First-principles data

| crystal | space group | system | functional | remark | result |
|---|---|---|---|---|---|
| Al₅PSb₄ | R3m | (11-20) surface, t_film = 8.5 Å | N12 | - | theoretical band-gap energy 0.86 eV |
| HfPt₃S₈ | C2/m | substitutional bismuth on the platinum site (site 2 of 2), 1 in every 9 substituted | vdW-DF-cx | doubtful | total spin moment m_s of the cell 0.001 Bohr magnetons; largest local spin magnetic moment μ_spin 0.000 Bohr magnetons |